| Compound | Space group | Method | Remark | Energy of formation [eV/atom] |
|---|---|---|---|---|
| InGa3P2Bi2 | Pm | PBEsol+D3(BJ) | doubtful: it includes the strain energy of another functional's geometry | 0.01 |
| Zr2CSi | P63/mmc | mBEEF | - | -0.82 |
| Pb₃Cd₂SeTe₄ | R-3m, no. 166 | MACE-MPA-0 (machine-learned potential) | - | -0.41 |
| YSc₃S₈ | P1, no. 1 | rev-vdW-DF2 | doubtful: it includes the strain energy of another functional's geometry | -1.77 |
| RhCu₂Al₄ | R-3m, no. 166 | HSE06 | - | -0.51 |
| Cs2KRbS2 | P-4m2 | r2SCAN+rVV10 | - | -1.27 |
| LuScTe | P4/nmm | optB88-vdW | - | -0.75 |
| HfNi₂B₂ | I4/mmm, no. 139 | PBEsol | - | -0.71 |
| Na₂ScSbTe₄ | P2/m, no. 10 | MS-B86bl | - | -0.87 |
| CdPb2I6 | C2/m | r2SCAN+rVV10 | - | -0.99 |
| Ge₂C₃ | R3m, no. 160 | HSE06 | - | 0.73 |
| Hf₂Ru₃Ni | R-3m, no. 166 | HSE06 | doubtful: it includes the strain energy of another functional's geometry | -0.40 |
| TiMoS3Te | P3m1 | HSE06 | doubtful: it includes the strain energy of another functional's geometry | -0.94 |
| NbPt3 | P63/mmc | HSE06 | - | -0.79 |
| ZrRhAu₂ | P4/mmm, no. 123 | PBEsol | - | -0.48 |
| SrInFeF₆ | P3m1, no. 156 | HSE06 | - | -2.85 |
| SnPb₄SeTe₄ | C2/m, no. 12 | PET-OMat-S (machine-learned potential) | - | -0.42 |
| PdNiSn | P4/nmm, no. 129 | AM05 | - | -0.37 |
| Li₂HgGeS₂Te₂ | Fmm2, no. 42 | HSE06 | - | -0.66 |
| Cd2ZnS2Te | I-4m2 | LDA | - | -0.59 |
| In₂S | P-3m1, no. 164 | r2SCAN | - | -0.38 |
| HfTaSi | Fmmm, no. 69 | PBEsol | - | -0.70 |
| BiSeO | I4/mmm, no. 139 | PBEsol | - | -0.83 |
| CaPt₆B₂ | P6/mmm, no. 191 | mBEEF | doubtful: it includes the strain energy of another functional's geometry | -0.65 |